DFT results

formula  space group  system  functional  cell volume per atom [Å^3/atom]
Pd$_{2}$InF$_{8}$  C2/m, #12  +1% uniaxial deformation along [010]  DFT-PBEsol  13.9
ordered Mo$_{1.5}$W$_{0.5}$N  Pmm2, #25  +1% uniaxial deformation along [001]  DFT-PBEsol  11.8